monoclinic Mn2Fe3 (space group C2/m) | MACE-MPA-0 (machine-learned potential) | lowest optical phonon at the zone centre (negative if imaginary): 140.9 cm⁻¹
rhombohedral CdSiAs2 (space group R3m) | PET-OMat-S (machine-learned potential) | lowest optical phonon at the zone centre (negative if imaginary): 50.32 cm⁻¹
cubic CsKMnH6 (space group F-43m) | DFT (PBEsol) | lowest optical phonon at the zone centre (negative if imaginary): 39.26 cm⁻¹
orthorhombic Hf2Ta3C5 (space group Immm) | DFT (PBEsol) | lowest optical phonon at the zone centre (negative if imaginary): 102.6 cm⁻¹
orthorhombic RuIrO4 (space group Cmmm) | SevenNet-0 (machine-learned potential) | lowest optical phonon at the zone centre (negative if imaginary): 127.5 cm⁻¹
orthorhombic ordered In0.6Ga0.4P0.6As0.4 (space group Imm2) | DFT-LDA | lowest optical phonon at the zone centre (negative if imaginary): 49.53 cm⁻¹
orthorhombic RuAsP (space group Pmn2_1) | MACE-MPA-0 (machine-learned potential) | lowest optical phonon at the zone centre (negative if imaginary): 127.3 cm⁻¹
monoclinic Pd5Cu2 (space group C2/m) | PET-OMat-S (machine-learned potential) | lowest optical phonon at the zone centre (negative if imaginary): 84.81 cm⁻¹
rhombohedral CuGaPCl (space group R3m) | DFT (PBE) | lowest optical phonon at the zone centre (negative if imaginary): 36.64 cm⁻¹
trigonal Ti2InN3 (space group P-3m1) | DFT (PBEsol) | lowest optical phonon at the zone centre (negative if imaginary): 129.3 cm⁻¹
trigonal ZrTaNb2N4 (space group P3m1) | PET-MAD-S 1.6 (machine-learned potential) | lowest optical phonon at the zone centre (negative if imaginary): 105.5 cm⁻¹
monoclinic IrCS4 (space group P2_1/c) | SevenNet-l3i5 (machine-learned potential) | lowest optical phonon at the zone centre (negative if imaginary): 45.23 cm⁻¹